DFT results

B1 TaC | AM05 | density of states within about 0.2 eV of the Fermi level: 0.311 states/eV per atom | mean Fermi velocity: 9.648 10⁵ m/s
C4 Fe1 Sc3 (space group Immm) | PBEsol | density of states within about 0.2 eV of the Fermi level: 0.381 states/eV per atom | spin polarisation near the Fermi level: -10.06 % | largest spin moment on one atom: 0.585 μB
Cu4 Si4 Sr1 Zr1 (space group P4mm) | r2SCAN | density of states within about 0.2 eV of the Fermi level: 0.287 states/eV per atom
Re1 Se4 W1 (space group P-6m2), 1 GPa | PBE+D3(BJ) | density of states within about 0.2 eV of the Fermi level: 0.550 states/eV per atom
Sn1 Ta3 (space group P6_3/mmc) | PBE | density of states within about 0.2 eV of the Fermi level: 1.049 states/eV per atom
NiHgPb4 (space group I422) | rSCAN | density of states within about 0.2 eV of the Fermi level: 0.471 states/eV per atom
La1 Pd2 Si1 (space group R-3m) | PBEsol | density of states within about 0.2 eV of the Fermi level: 0.534 states/eV per atom | mean Fermi velocity: 5.649 10⁵ m/s
Cu1 O4 Sn3 (space group P4mm), 6 GPa | r2SCAN | density of states within about 0.2 eV of the Fermi level: 0.200 states/eV per atom